Within r2SCAN, Nb3AsN in Cmcm is found to have an imaginary part of the dielectric constant due to interband transitions at 3 eV of 18 and an imaginary part of the dielectric constant due to interband transitions at 5 eV of 9.8.
YSc5P6 in C2/m was studied in r2SCAN, where its imaginary part of the dielectric constant due to interband transitions at 3 eV equals 11 and its imaginary part of the dielectric constant due to interband transitions at 5 eV equals 9.4.
Sr3CaZn8 in R3m was studied in r2SCAN, where its imaginary part of the dielectric constant due to interband transitions at 0.5 eV equals 67, its imaginary part of the dielectric constant due to interband transitions at 0.75 eV equals 46, its imaginary part of the dielectric constant due to interband transitions at 1 eV equals 40, its imaginary part of the dielectric constant due to interband transitions at 1.25 eV equals 42, its imaginary part of the dielectric constant due to interband transitions at 1.5 eV equals 20 and its imaginary part of the dielectric constant due to interband transitions at 2 eV equals 6.6.
ScMg2Ga6 in P6/mmm was studied in r2SCAN, where its imaginary part of the dielectric constant due to interband transitions at 3 eV equals 15 and its imaginary part of the dielectric constant due to interband transitions at 5 eV equals 4.9.